compound & space group & method & VB1–VB2 splitting [eV] \\
\hline
triclinic C24H19NO5S & No. 1 & r²SCAN+rVV10 & 0.27 \\
monoclinic ordered Mg0.25Zn0.75WO4 & No. 3 & r2SCAN & 0.01 \\
cubic LiRa2IO6 & No. 225 & r2SCAN & 0.00 \\
albite NaAlSi3O8 & - & r2SCAN & 0.00 \\
K2Cu2MgCl6 & C2/m & r²SCAN+rVV10 & 0.04 \\
monoclinic Cs2SnAs2Se9 & No. 4 & r²SCAN+rVV10 & 0.00 \\
rhombohedral NbHSeS & No. 160 & r²SCAN+rVV10 & 0.78 \\
maximum microcline (KAlSi3O8) & - & r2SCAN & 0.08 \\